First-principles data

formula & symmetry & system & functional & result \\
\hline
ScY₃O₆ & R3, No. 146 & - & LDA & theoretical minimum direct energy gap 4.584 eV \\
OsCoSb₄ & P2/m, No. 10 & biaxially strained by +2% in the (001) plane, cell otherwise fixed & LDA & energy relative to the unstrained structure 15.21 meV atom⁻¹; mean biaxial stress (tension positive) 5.759 GPa \\
NiHfF₆ & Fm3̄m, No. 225 & - & PET-OMat-S (machine-learned potential) & lowest q = 0 optical phonon frequency ν_opt (minus sign if imaginary) 18.65 cm^-1 \\
Sb2SSeTe & R3m & +1.5% biaxial strain in the (0001) plane & GW (G0W0@PBE) & theoretical minimum direct energy gap 0.547 eV \\
MgZnSeTe & Pmm2, No. 25 & biaxial ε_∥ = +1.5%, (001) plane & PBEsol+U & energy relative to the unstrained structure 1.849 meV atom⁻¹; mean biaxial stress (tension positive) 0.755 GPa \\
TaS₂ (tantalum disulfide) & - & two-dimensional (2D) nanosheet, isotropic in-plane strain of +1.2% & WC+SOC & theoretical electronic band gap 0.00 eV \\
CuAu-I-type Ga₂AsSb & - & - & optB88-vdW & C44 40.62 GPa; isotropic Poisson ratio (VRH) 0.243; estimated Vickers hardness (empirical correlation) 4.795 GPa; longitudinal wave speed c_L in a polycrystal 4.280 km s⁻¹; S-wave velocity of the polycrystalline material 2.494 km s⁻¹; θ_D from the mean sound velocity 273.4 K \\
WMoSi₄ & C2/m, No. 12 & biaxial ε_∥ = -4.5%, (001) plane & GGA-PBE & density of states N(E) averaged over approximately E_F ± 0.2 eV 0.111 states/eV per atom \\